Simulation summary

r2SCAN run on bixbyite In₂O₃ (No. 206), (Sn(In)–Mg(In)) defect complex, lowest-energy configuration for each charge state (remark: the supercell may bias an open shell's anisotropy; not checked against measurements) finished: lower bound over defect orientations of the formation energy change per unit tensile biaxial strain in the (001) plane, charge +1, Fermi level at VBM = 46 meV/%, max. slope of formation energy vs. (001) biaxial tensile strain across orientational variants of the defect, q = +1, E_F = VBM = 114 meV/%, minimum ∂E_form/∂ε over orientations, uniaxial tension along [110] with lateral relaxation, charge state +1, Fermi level at E_v = 5 meV/%, upper limit over orientations of the formation energy vs. tensile strain slope, uniaxial stress along [110], charge +1, Fermi energy at the valence band edge = 70 meV/%
r2SCAN run on amorphous In-Zn oxide (In:Zn = 1:2), O atom (bonded to 2 In and 2 Zn; 3.93 Å from the defect) at an O vacancy holding one H (charge +1; as H on metal; the missing O was bonded to 1 In and 3 Zn; nearest metals Zn at 1.9 Å, Zn at 2.0 Å, In at 2.3 Å, Zn at 2.6 Å and Zn at 3.4 Å) (remark: such values missed their lab check; a learned potential made the glass) finished: oxygen-17 quadrupolar coupling C_Q = 2.52 MHz, quadrupolar asymmetry parameter η_Q = 0.66
PBEsol on HSE06 geometries run on sapphire (Al₂O₃), (Ge(Al)–Cl(O)) defect complex, charge -1, spin 1/2, about C1 symmetry, nucleus: O with 3 Al at 1.78 to 1.88 Å, 2.84 Å from the atom with the most spin finished: isotropic ¹⁷O HFCC = -19.1 MHz, electron–nuclear dipolar coupling constant T for ¹⁷O (A∥ = A_iso + 2T) = -3.83 MHz, oxygen-17 quadrupole coupling constant (QCC) = 3.21 MHz, site spin magnetisation (Voronoi-cell integration) = 0.039 electrons
LAK on r2SCAN geometries run on amorphous In-Ga mixed oxide with a molar In-to-Ga ratio of 1:5, O atom (bonded to 3 Ga; 3.08 Å from the defect) at an O vacancy (charge +2; the missing O was bonded to 4 Ga; nearest metals Ga at 2.2 Å, Ga at 2.3 Å, Ga at 3.1 Å, Ga at 3.1 Å and Ga at 3.1 Å) (remark: such values missed their lab check; a learned potential made the glass; includes a lasting rearrangement of the glass) finished: oxygen-17 quadrupolar coupling C_Q = 5.26 MHz
HSE06 run on MgO (Fm-3m), Ti on Mg's site, charge 0, spin 1, about C2h symmetry, nucleus: Ti with 6 O at 2.14 to 2.19 Å, part of the defect and with the most spin (remark: not checked against measurements) finished: ⁴⁷Ti quadrupolar coupling constant = -37.2 MHz, electric field gradient asymmetry parameter = 0.30
rev-vdW-DF2 on r2SCAN+rVV10 geometries run on amorphous Si4O5N2, reaction Si-O + HBr → Si-Br + H-O of one molecule with one Si-O bond, at one 1.61 Å bond picked as typical, with the attacked Si bonded to 3 O and 1 N, and the leaving O to 2 Si at an angle of 149° to the bond (remark: the same calculation in r2SCAN+rVV10 missed its lab check on reaction energies; a learned potential made the glass; the attacked bond doesn't fully break) finished: energy of the product minus that of the free molecule plus the empty glass = 1.85 eV
r2SCAN+rVV10 run on Cu₂O(111) (initially clean) + 2.4 HBr(ads) per nm², surface unit cell of 1.24 nm² (remark: a rebuilt layer, which a real surface needn't reach) finished: mean net atomic charge (Bader) before modification, surface O that gains 1 added H neighbours = -1.10 e, ⟨q_Bader⟩ after modification, surface O coordinated by 1 added H = -1.18 e, mean O–Cu back-bond length before modification, for back bonds that stay intact, surface O bonded to 1 of the added H = 1.829 angstrom, ⟨d(O–Cu)⟩ of the intact back bonds after modification for surface O bonded to 1 of the added H atoms = 1.905 angstrom
r2SCAN+rVV10 run on bare Ir(111), band of the antisymmetric C-H stretch of CH3 bonded to N (mixed with the C-H stretch of CH3 bonded to N; the 2nd highest in wavenumber of 3 such; 9 modes per cell) at the reacting site after the step Ti(NMe2)4 → Ti(NMe2)3* + NMe2*, 1.0 nm² cell (remark: the product may have lower forms) finished: mean bond distance of the stretching bonds = 1.098 angstrom, axial component of the bond's Cartesian interatomic force constant = 28.3 eV/Å²
LAK on r2SCAN geometries run on amorphous phase of In-Ga-Zn-O with 1:3:6 cation stoichiometry, Zn atom (bonded to 4 O; 2.62 Å from the defect) at interstitial H (charge +1; as a hydroxyl; nearest metals Ga at 2.4 Å, Zn at 2.6 Å, Zn at 2.6 Å, Ga at 2.8 Å and Zn at 3.1 Å) (remark: such values missed their lab check; a learned potential made the glass) finished: C_Q(⁶⁷Zn) = 16.6 MHz
DD-RSH-CAM run on ordered Mg₀.₁₂₅Zn₀.₈₇₅Se (No. 216), Re(Zn), ordered compound, not a random alloy, Wyckoff site 4b, 4 × Se at d_avg = 2.47 Å finished: spectral width of the emission at room temperature (e⁻ capture, initial q = +2) = 0.27 eV
r2SCAN ΔSCF on r2SCAN+rVV10 geometries run on bare (001) surface of monoclinic HfO₂, Zn atom (bonded to 2 C, and to 2 O of the surface) of intact adsorbed ZnEt2, surface coverage 0.95 nm⁻² (remark: its lab check passed, but had no case like this; the surface is metastable, as it has a lower form; its calibration, in a metal, may not carry over) finished: Zn 2p3/2 BE (vs. E_vac of the adsorbate-free surface, one-point calibration to experiment) = 1026.85 eV
PBEsol run on α-cristobalite SiO2(101) with 4.9 single silanols per nm², band of the O-H stretch of OH bonded to Hf (the lower in wavenumber of 2 such; one mode per cell) at the reacting site after the step Hf-O-H* + SiMe3(NMe2) → Hf-O-SiMe3* + HNMe2 (earlier: HfCl4 binds at O-H and loses Cl as HCl, then H2O replaces the grafted group's Cl with OH, releasing HCl (three times)), 1.6 nm² cell (remark: another conformer than in r2SCAN+rVV10; the product may have lower forms) finished: mean bond distance of the stretching bonds = 0.972 angstrom
r2SCAN+rVV10 run on free-standing (001) slab of polar orthorhombic (Pca21) ZrO₂ with 6 cation layers, polar axis along c, 1×2 supercell (53 Å²) with 2 OH⁻ adsorbed on the positive surface and 2 H⁺ on the negative, 1 Sn substituting for Zr in the positive surface's outermost cation layer (remark: this method missed its lab check) finished: segregation energy from the film's middle (negative if favorable) = -0.498 eV per Sn
RPBE//r2SCAN+rVV10 run on initially clean Ge(100)-p(2×2) with buckled dimers after adsorption of 9.4 I atoms per nm², removal of one surface atom as GeI4(g), surface unit cell of 1.28 nm² (remark: not checked against measurements; a rebuilt layer, which a real surface needn't reach; an upper bound) finished: removal energy at the easiest site found, with any ligands taken from the surface = -0.46 eV
r2SCAN with semicore states run on amorphous In-Ga-Zn oxide (In:Ga:Zn = 2:3:1), O atom (bonded to 2 In and 1 Ga at 1.89 to 2.19 Å), defect-free, quenched sample 6 (remark: such values missed their lab check; a learned potential made the glass) finished: oxygen-17 quadrupolar coupling C_Q = -3.56 MHz
RPBE on r2SCAN geometries run on Si₂Ta (No. 180), Zr(Ta), rich limits from the elemental reference phases or the onset of spontaneous vacancy formation, neglecting secondary compound phases (remark: not checked against measurements) finished: solution energy of Zr under Ta-rich conditions, relative to bulk Zr = -0.20 eV, solution energy of Zr under Si-rich conditions, relative to bulk Zr = -1.53 eV
r2SCAN+rVV10 run on glassy As₂Se₃, reaction As-Se + NH3 → As-NH2 + H-Se of one molecule with one As-Se bond, at one typical 2.5 Å bond of the attacked AsSe3 unit, leaving Se shared by 2 As with a bond angle of 88°, product-state values (remark: a learned potential made the glass; the attacked bond doesn't fully break) finished: atoms-in-molecules (AIM) charge on the As undergoing attack = 0.97 e, Bader effective charge of the departing Se atom = -0.14 e, Bader charge of the nitrogen from the molecule = -1.32 e, Bader effective charge of the H atom that undergoes transfer = -0.02 e
r2SCAN+rVV10//rev-vdW-DF2 run on CH₃-precovered (5.4 nm⁻²), Si-terminated CoSi₂(111) with adsorbed Co(CO)₃(NO), 1.12 nm² surface supercell (remark: the same calculation in rev-vdW-DF2 missed its lab check on clean surfaces; the surface itself rearranges; it binds differently on the clean surface) finished: adsorption energy relative to that on the clean surface (positive = destabilized) = -0.68 eV
rev-vdW-DF2 run on the reaction Hf(CH3O)(MeCp)2(CH3)(NH2)* + H* → Hf(CH3O)(MeCp)2(NH2)* + CH4* on Hf/N-terminated HfN(100) (remark: a lower path, on which other bonds change too, may exist; further bonds break past the saddle) finished: d(Hf–C) at the transition state for the bond being cleaved = 2.60 angstrom, C-H bond length in the transition state (forming bond) = 1.38 angstrom, rigid-slab imaginary frequency at the first-order saddle point, given as a positive number = 1088 1/cm, net QTAIM charge on the adsorbate in the transition state = -1.13 e, ΔZPE‡ (forward) = 0.00 eV
r2SCAN on HSE06 geometries run on wurtzite GaN (P63mc), Ge on Ga's site next to Mn on Ga's site, charge 0, spin 5/2, about C1 symmetry, nucleus: N with 1 Ge at 1.83 Å, 2 Ga at 1.94 to 1.95 Å and 1 Mn at 2.11 Å, 2.11 Å from the atom with the most spin (remark: in a test radical the isotropic part was over 25% off the all-electron value) finished: isotropic part of the nitrogen-14 hyperfine tensor = 2.40 MHz, nitrogen-14 anisotropic hyperfine parameter (A∥ − a)/2 = 0.41 MHz
HSE06 on r2SCAN geometries run on amorphous In-Zn mixed oxide with a molar In-to-Zn ratio of 1:5, Zn atom (bonded to 4 O; 3.59 Å from the defect) (the higher in coupling of 2 such) at an O vacancy holding one H (charge +1; as H on metal; the missing O was bonded to 2 In and 2 Zn; nearest metals Zn at 2.0 Å, Zn at 2.0 Å, In at 2.2 Å, In at 2.9 Å and Zn at 3.2 Å) (remark: such values missed their lab check; a learned potential made the glass) finished: C_Q(⁶⁷Zn) = 9.1 MHz
ωB97M-V/SMD//B3LYP-D4 with no outer waters run on aqueous-phase conversion of [Sn(OH)₆]²⁻ to [Sn(C₆H₄O₂)(OH)₄]²⁻ with uptake of one C₆H₆O₂ and release of 2 H₂O, ligand, in any protonation state: catecholate (remark: not checked against measurements, and ωB97M-V/SMD's mean absolute error on binding constants is 9.3 log units) finished: log K value for the reaction at 25 °C = 11.0, Δ_rG⦵(25 °C) = -62.6 kJ mol⁻¹
LAK on r2SCAN geometries run on amorphous phase of In-Ga-Zn-O with 1:1:4 cation stoichiometry, O atom (bonded to 2 In and 2 Zn; 2.89 Å from the defect) at an O vacancy with one H 3.0 Å away (charge -1; as H on metal; the missing O was bonded to 1 In and 2 Zn; the metals nearest to the vacant site are In at 1.5 Å, Zn at 1.7 Å, Zn at 2.6 Å, Ga at 3.1 Å and Zn at 3.1 Å) (remark: such values missed their lab check; a learned potential made the glass; metals trap two of the electrons, and in HSE06 such forms are almost never as stable as charge +1) finished: oxygen-17 quadrupolar coupling C_Q = -2.87 MHz
binary-encounter-Bethe (BEB) theory on G0W0 levels//ωB97X-D3(BJ) run on gaseous Te(tBu)Cl, name: (tert-butyl)chlorotellurium (remark: not checked against measurements) finished: electron energy E_max at peak ionization cross section = 65 eV
r2SCAN+rVV10 run on (111) SrF₂ surface, reaction Sr* + F* + CH3COOH(g) → Sr(CH3COO)* + HF(g) at a top Sr atom (originally bonded to 7 F), surface unit cell of 1.29 nm² (remark: not checked against measurements) finished: reaction energy for uptake of the ligand = 0.21 eV
one-shot HSE06 on r2SCAN+rVV10 orbitals and geometries run on free-standing (001) slab of polar orthorhombic (Pca21) ZrO₂ with 6 cation layers, polar c axis, 1×2 supercell, 2 OH⁻ adsorbed on the positive surface and as many H⁺ on the negative, 1 Ca substituting for Zr and 1 O vacancy, all per 53 Å² cell, dopants in the central layers (remark: not checked against measurements; includes a rearrangement of a face) finished: solution energy per calcium atom from rock-salt CaO, releasing monoclinic ZrO₂ = -0.259 eV per Ca
binary-encounter-Bethe (BEB) theory on G0W0 levels//ωB97X-D3(BJ) run on gaseous BMe2(NHMe), name: dimethyl(methylamino)borane (remark: not checked against measurements) finished: electron energy E_max at peak ionization cross section = 72 eV
DD-PBE0 on HSE06 geometries run on Si-I, (Sn(Si)–Pt(Si)) defect complex, charge +1, spin 1/2, about Cs symmetry, nucleus: Pt with 3 Si at 2.34 to 2.35 Å and 1 Sn at 2.59 Å, part of the defect, 2.35 Å from the atom with the most spin finished: site spin magnetisation (Voronoi-cell integration) = 0.172 electrons
harmonic transition-state theory on RPBE//rev-vdW-DF2 run on RhF₆* + H* → RhF₅* + HF* on Rh(111) (9.9 H/nm² precoverage), 1.01 nm² surface supercell (remark: the barrier may be too low, as DFT didn't follow the whole path; DFT didn't follow the whole path; may be too fast, as any rise to the separated fragments isn't counted) finished: 200 °C forward rate constant per site at unit coverages, log10(k/s⁻¹) = 5.7, 300 °C forward rate constant per site at unit coverages, log10(k/s⁻¹) = 7.0, 400 °C forward rate constant per site at unit coverages, log10(k/s⁻¹) = 8.0
transition-state theory with Eckart tunneling on PW6B95-D3(BJ)//ωB97X-D3(BJ) run on gas-phase reaction Ti(OH)Br₃ + H₂O → Ti(OH)₂Br₂ + HBr (remark: the same calculation in ωB97M-V missed its lab check on rates) finished: log₁₀ of the second-order rate constant (cm³ molecule⁻¹ s⁻¹) in the infinite-pressure limit at 100 °C = -19.4, log₁₀ of the second-order rate constant (cm³ molecule⁻¹ s⁻¹) in the infinite-pressure limit at 200 °C = -18.2, log₁₀ of the second-order rate constant (cm³ molecule⁻¹ s⁻¹) in the infinite-pressure limit at 300 °C = -17.4, log₁₀ of the second-order rate constant (cm³ molecule⁻¹ s⁻¹) in the infinite-pressure limit at 400 °C = -16.7
optB88-vdW//rev-vdW-DF2 run on N,N'-dimethylacetamidinate adsorbates on the Al/Ru-terminated RuAl(110) surface, 1.01 nm² cell, Me-amd: N,N'-dimethylacetamidinate (remark: not checked against measurements) finished: integral formation energy per adsorbate at 1.0 nm⁻² coverage, vs. CH₄(g), NH₃(g) and H₂(g) = 2.71 eV, integral formation energy per adsorbate at 2.0 nm⁻² coverage, vs. CH₄(g), NH₃(g) and H₂(g) = 2.63 eV, integral formation energy per adsorbate at 3.0 nm⁻² coverage, vs. CH₄(g), NH₃(g) and H₂(g) = 2.79 eV, integral formation energy per adsorbate at 3.9 nm⁻² coverage, vs. CH₄(g), NH₃(g) and H₂(g) = 3.04 eV
harmonic transition-state theory on optB88-vdW//rev-vdW-DF2 run on reaction Sc(CH3C(O)CHC(CH2)O)* → Sc* + CH3C(O)CHC(CH2)O* on Sc/Si-terminated ScSi(010) (axes c < a < b) (remark: the same calculation in rev-vdW-DF2 missed its lab check on barriers; the saddle has no imaginary mode on a rigid slab) finished: log₁₀ of the forward rate constant k_f (s⁻¹) at 200 °C = -6.7, log₁₀ of the forward rate constant k_f (s⁻¹) at 300 °C = -3.1, log₁₀ of the forward rate constant k_f (s⁻¹) at 400 °C = -0.6, log₁₀(k_−1/s⁻¹), reverse step, per site with θ = 1 for each reacting adsorbate, T = 300 °C = 9.5